Simulation summary

perovskite superlattice with CaTiO$_{3}$ and CaHfO$_{3}$ layered parallel to the (111) plane, alternating 3 and 1 cation planes, zero stress by HSE06 on r²SCAN+rVV10 geometries (remark: not checked against measurements) → relative energy ΔE referenced to 0.75 perovskite CaTiO$_{3}$ and 0.25 perovskite CaHfO$_{3}$ 50.2 meV per formula unit